First-principles data

Q: What does r2SCAN+rVV10 give for CsAuCl4 [C2/c]?
A: The average on-site IFC (Cs) is 27 N/m, the average on-site IFC (Au) is 309 N/m and the average on-site IFC (Cl) is 91 N/m.